{"compound": "HfCl4 adsorbed on Br-terminated Si(100)-(2×1) with one Br per dimer atom", "system": "coverage 0.85 per nm², intact", "method": "ωB97M-V//r²SCAN+rVV10", "remark": "not checked against measurements", "adsorption energy (negative if bound) [eV]": -0.42}
{"compound": "amorphous SiO2 with 4.1 OH per nm²", "system": "C atom (in a molecule with no bond to the surface; bonded to 3 H and C) of intact adsorbed RuCpEt(CO)2, coverage 0.69 per nm²", "method": "r²SCAN on r²SCAN+rVV10 geometries", "remark": "one small patch, and a learned potential made the glass; the surface is metastable, as it has a lower form", "Bader charge of C (ground state) [e]": -0.04, "Bader charge of C (with the core hole, counting its charge) [e]": -1.11, "adsorbate's gain of Bader electrons with the core hole (which overstates the charge transfer)": 0.04}